Calculated properties

| crystal | system | method | remark | result |
|---|---|---|---|---|
| a-HfO₂ with 6.7 F/nm² | reaction MoCl5 → MoCl4* + Cl* at a full inhibitor layer of (dimethylamino)trimethylsilane (bound by SiMe3(NMe2) + F* → C2H6N* + SiC3H9F; 2.5 per nm²), 1.19 nm² cell, gas at 10 Pa | transition-state theory on optB88-vdW//r2SCAN+rVV10 | not checked against measurements; a surface atom is drawn up, over an unknown barrier; one patch of a glass that a learned potential made; the product can fall back, so it assumes a further step that takes 1 s; the slab has a lower form; with estimated vibrations | base-10 logarithm of the per-site net rate in s⁻¹ at 250 °C, assuming no competing reactions -1.9; base-10 logarithm of the per-site net rate in s⁻¹ at 400 °C, assuming no competing reactions -4.5; base-10 logarithm of the per-site net rate in s⁻¹ at 550 °C, assuming no competing reactions -6.1 |
| amorphous SiO₂ surface bearing 4.1 OH groups per nm² | reaction O-H* + Al(iBu)3 → O-Al(iBu)2* + isobutane (Al(iBu)3 = triisobutylaluminium) at a full inhibitor layer of (dimethylamino)trimethylsilane (bound by SiMe3(NMe2) + H* → SiC3H9* + C2H7N; 2.8 per nm²), less one molecule per cell,, 1.45 nm² cell, gas at 10 Pa | transition-state theory on rev-vdW-DF2//r2SCAN+rVV10 | not checked against measurements; one patch of a glass that a learned potential made; the slab has a lower form; with estimated vibrations | Ea(from adsorbed state, 250 °C) in the Arrhenius rate law 0.68 eV; log10(k/s⁻¹) from the adsorbed state at 250 °C 6.5; log10 of the reverse rate constant in s⁻¹ at 250 °C -9.7; log10 of the fraction of impinging molecules that react at 250 °C -6.2 |
| H/O/TiN(111) with a full O layer on the next-layer N sites and an H:O ratio of 1:3, H sitting on O | reaction Ru(C6H6)(chd) → C12H13Ru* + H* (by C-H scission; Ru(C6H6)(chd) = (benzene)(1,3-cyclohexadiene)ruthenium), 0.93 nm² cell | r2SCAN+rVV10 | this method missed its lab check on barriers; a higher saddle may lie on the way; a structure isn't fully relaxed; other bonds change too | surface reaction barrier starting from the adsorbed state 3.09 eV; ΔETS (vs. separated reactants) 2.13 eV |
| bare W(110) | reaction [C6H5N]H* + Al(iBu)3 → [C6H5N]Al(iBu)2* + isobutane (Al(iBu)3 = triisobutylaluminium) at a full inhibitor layer of aniline (bound by aniline → C6H6N* + ½ H2; 2.7 per nm²), 1.48 nm² cell | rev-vdW-DF2//r2SCAN+rVV10 | not checked against measurements | ΔETS (vs. separated reactants) -0.08 eV; surface reaction barrier starting from the adsorbed state 1.10 eV; E(adsorbed products) − E(separated reactants) -1.73 eV; E(separated products) − E(separated reactants) -1.25 eV |
| clean Cu(111) surface | reaction Ru(PhEt)(Et-chd) → Ru(PhEt)* + Et-chd* (Ru(PhEt)(Et-chd) = (1-ethyl-1,4-cyclohexadiene)(ethylbenzene)ruthenium) at a full inhibitor layer of 3-hexyne (bound by hexyne → C6H9* + ½ H2; 2.7 per nm²), 1.48 nm² cell | optB88-vdW//r2SCAN+rVV10 | not checked against measurements; a surface atom is drawn up, over an unknown barrier; from a constrained structure, not a true saddle | ΔETS (vs. separated reactants) 2.60 eV; surface reaction barrier starting from the adsorbed state 3.48 eV; increase in TS energy caused by the inhibitor, relative to the uninhibited surface, each at its best site 2.78 eV |
| (2×2) oxygen-covered Ru(0001) surface (¼ ML in threefold hcp sites) | reaction Ru(EtCp)2 → C14H17Ru* + H* (by C-H scission, on the surface's metal atoms; Ru(EtCp)2 = bis(ethylcyclopentadienyl)ruthenium) at a full inhibitor layer of (dimethylamino)trimethylsilane (bound by SiMe3(NMe2) → SiC3H9* + C2H6N*; 1.1 per nm²), less one molecule per cell,, 1.76 nm² cell, gas at 10 Pa | transition-state theory on rev-vdW-DF2//r2SCAN+rVV10 | not checked against measurements; assumes that the H is carried off; with estimated vibrations | base-10 logarithm of the per-site net rate in s⁻¹ at 150 °C, assuming no competing reactions 4.2; base-10 logarithm of the per-site net rate in s⁻¹ at 250 °C, assuming no competing reactions 4.1; base-10 logarithm of the per-site net rate in s⁻¹ at 350 °C, assuming no competing reactions 4.1 |